First-principles data

r²SCAN gives CrNiTe2 [P-3m1] (remark: doubtful) a total magnetic moment per atom of 0.59 Bohr magnetons per atom.

revPBE gives Ca<sub>2</sub>TiMnO<sub>6</sub> [#123] (pressurized to 8 GPa) (remark: not the ground state) a total magnetic moment per atom of 0.30 Bohr magnetons per atom.

GGA-PBEsol gives Ni3Fe4 [C2/m] a total magnetic moment per atom of 1.66 Bohr magnetons per atom.

GGA-PBEsol predicts that Cu2CoSnSe4 [Fmm2] (-3% uniaxial strain along [001]) has a total magnetic moment per atom of 0.00 Bohr magnetons per atom.

AM05 gives LiCr<sub>3</sub>O<sub>8</sub> [#58] (ferromagnetic order) a total magnetic moment per atom of 0.25 Bohr magnetons per atom.

r²SCAN gives CsAgMnF<sub>6</sub> [#74] a total magnetic moment per atom of 0.39 Bohr magnetons per atom.

DFT-LDA gives MnAu<sub>2</sub> [#139] a total magnetic moment per atom of 1.29 Bohr magnetons per atom. In experiments on it, the saturation moment per atom is 1.13 μB (tetragonal, in a saturating field, field-induced ferromagnetic state, fields up to 300 kOe, pulsed-field magnetization).

r²SCAN+rVV10 predicts that rock-salt CoO [Fm-3m] (remark: not the ground state) has a total magnetic moment per atom of 1.50 Bohr magnetons per atom.